First-principles data

Calculations on Cl_Cu substitution at the (101)[010] STGB in θ-CuAl2 (1.08 at/nm² of solute) with DFT (PBEsol) (remark: not checked against measurements; a lower structure of the clean boundary exists) yield a ΔE_seg, most stable site, referenced to the like site in bulk CuAl2 (negative for binding) of -1.18 eV.